Au2Al (space group #225) was studied in optPBE-vdW, where its calculated band gap equals 0.0 eV. As measured, Au2Al (phase not stated) has a band gap of 0 eV (metallic, no gap). Ba8SiGeBr8 (space group P-1) was studied in PET-OMAD-S (machine-learned potential), where its enthalpy of formation equals -1.7 eV per atom. MnCo2InN (space group #10) was studied in PBEsol+DMFT (remark: not the ground state), where its largest lasting magnetic moment of any d shell in the paramagnetic regime equals 2.979 Bohr magnetons and its maximum short-time (τ = 0) d-shell moment equals 3.258 Bohr magnetons. TiNb4Mo5(110) surface (space group #123) (slab thickness = 4.5 Å) was studied in DFT (PBEsol), where its γ_surf equals 2.8 J/m^2. The point defect Pt_Ag in Au2Ag (space group #139) (1/9 substitution) was studied in AM05 (remark: doubtful), where its average DOS within approximately ±0.4 eV of the Fermi level equals 0.253 states/eV per atom. RbBS3(001) surface (space group #14) (slab thickness = 11.2 Å) was studied in HSE06 hybrid DFT, where its valence band maximum below the vacuum level equals 5.4 eV. CaLaPtSi (space group #6) was studied in PET-OMAD-S (machine-learned potential), where its compression modulus equals 67 GPa. wurtzite AlP(11-20) surface (slab thickness = 15.4 Å) was studied in HSE06@PBE, where its valence band maximum below the vacuum level equals 6.1 eV.